Calculated properties

At the r2SCAN with hybrid band edges level, amorphous Ti2Y2O7 on Si (remark: a learned potential made the glass; this method failed its lab check) shows an electron barrier of 0.731 eV and a hole barrier of 3.373 eV.
According to DFT-r2SCAN, Be substituting for Ge or Si at the interface between Si0.5Ge0.5 and the Ge(001) substrate (1.55×10¹⁴ per cm²) (remark: the alloy is an ordered stand-in) has a segregation energy (from the interior of Ge) of 0.07 eV, a segregation energy (from the interior of Si0.5Ge0.5) of -0.48 eV and a partition energy (inside Si0.5Ge0.5 less inside Ge) of 0.55 eV.
According to DFT-r2SCAN, the a-HfO2–largely disordered Lu3Nb interface, with 7 O/nm² at the interface (remark: a learned potential made the glass; this method failed its lab check) has an effective work function of 3.364 eV.
According to r2SCAN+rVV10, AuSn(0001) on Mg2Ge(111) has a shortest distance across of 2.49 Å and an interface dipole of 1.46 eV.
According to a dielectric-dependent hybrid + SOC, the La0.5Bi0.5Al0.5Lu0.5O3/BaTiO3 heterojunction (substrate: BaTiO3(001)) has a hole barrier from the first layer into the second of 0.681 eV, a computed first layer's gap of 3.693 eV and a computed second layer's gap of 3.187 eV.
At the r2SCAN+rVV10 level, SiGe(110) on Ba4Ta2O9(0001) shows a work of separation of 0.96 J/m², a shortest distance across of 1.89 Å and an interface dipole of 3.97 eV.
According to r2SCAN+rVV10 with HSE06 band edges, HfNCl on GaS has an electron barrier from the lower sheet into the upper of -0.597 eV.
At the r2SCAN with HSE06 band edges level, a TiNi/β-Ga2O3(001) Schottky contact (remark: this method failed its lab check) shows an electron barrier of -0.01 eV and a hole barrier of 4.20 eV.